formula; symmetry; theory; remark; ΔE_f [eV per atom]
MgBiSbF12; P1; PET-MAD-S 1.6+D3(BJ) (machine-learned potential); -; -2.57
monoclinic RuAsTe; P2₁/c, #14; WC; doubtful: it includes the strain energy of another functional's geometry; -0.41
Nb3Mo4; R-3m; mBEEF; doubtful: it includes the strain energy of another functional's geometry; -0.13
cubic NiGaP; F4̄3m, #216; HSE06; doubtful: it includes the strain energy of another functional's geometry; -0.34
tetragonal FeCu₂In₄; I4/mmm, #139; HSE06; not the ground state; 0.08
triclinic Hg₂Zn₃CdSe₆; P1, #1; PBEsol; -; -0.49
orthorhombic PtSiS; Pca2₁, #29; r2SCAN; -; -0.84
orthorhombic Ta₂NbW₃; Cmmm, #65; r2SCAN; -; -0.05
tetragonal TaPt₈; I4/mmm, #139; SevenNet-0 (machine-learned potential); -; -0.39
rhombohedral NaScTiPbO₆; R3, #146; PBEsol; -; -2.37
hexagonal ZrRuSn; P6̄2m, #189; HSE06; doubtful: it includes the strain energy of another functional's geometry; -0.72
Ag2TeI6; R-3; PET-OMat-S+D3(BJ) (machine-learned potential); -; -0.45
orthorhombic LaYGaGe; Amm2, #38; r2SCAN; -; -0.86
YLa; P-3m1; WC; doubtful: it includes the strain energy of another functional's geometry; 0.05
Na4HgP2; R-3m; PET-OMAD-S (machine-learned potential); -; -0.35
hexagonal Ti₄SnN₂O; P6̄m2, #187; OFR2; -; -1.73
rhombohedral Ga₂Al₃P₃As₂; R3m, #160; PBEsol; -; -0.45
In2Al3N5; R-3m; MACE-MPA-0 (machine-learned potential); -; -0.53
Al6AsN5; P31m; PET-OMAD-S (machine-learned potential); -; -1.16
monoclinic BaOCl; C2/m, #12; r2SCAN+rVV10; doubtful: it includes the strain energy of another functional's geometry; -2.54
ZrHgS2; R-3m; LDA; doubtful: it includes the strain energy of another functional's geometry; -1.17
Nb3Pd; Pm-3n; PET-OMat-S (machine-learned potential); -; -0.14
hexagonal niobium diselenide; P6₃/mmc, #194; optB88-vdW; -; -0.86
rhombohedral Mg₂NH; R3̄m, #166; PET-OMat-S (machine-learned potential); -; -0.54